Simulation summary

TiTeS (P3m1) / r²SCAN+rVV10 / bulk modulus B: 33 GPa
ScCrO3 (Pnma) / r²SCAN+U / bulk modulus B: 217 GPa
Pd<sub>4</sub>Ag<sub>3</sub> (R-3m) / r2SCAN / bulk modulus B: 148 GPa
Mn<sub>3</sub>MoS<sub>6</sub> (P-1) / r2SCAN / bulk modulus B: 64 GPa
Mo3Zn3N (Fd-3m) / PBEsol / bulk modulus B: 237 GPa
Ba<sub>3</sub>SeO<sub>6</sub> (R-3) / r²SCAN+rVV10 / bulk modulus B: 111 GPa
Gd(SeO<sub>3</sub>)Cl (Pnma) / r2SCAN / bulk modulus B: 40 GPa
VGa15Bi8P8 (C2) / r²SCAN+rVV10 / bulk modulus B: 63 GPa
YInO<sub>3</sub> (R-3) / r2SCAN / bulk modulus B: 160 GPa
La<sub>3</sub>TlO (Pm-3m) / r²SCAN+rVV10 / bulk modulus B: 74 GPa
Ca2Ir2Ga (Immm) / r²SCAN+rVV10 / bulk modulus B: 104 GPa
double perovskite Ba<sub>2</sub>InNbO<sub>6</sub> / r2SCAN / bulk modulus B: 157 GPa
TmRuP (P-62m) / r2SCAN / bulk modulus B: 167 GPa
BaZnOS (Cmcm) / r2SCAN / bulk modulus B: 67 GPa
AgCdAsO4 (Pnma) / r2SCAN / bulk modulus B: 96 GPa
Zn<sub>2</sub>ScSbO<sub>6</sub> (R3) / r2SCAN / bulk modulus B: 189 GPa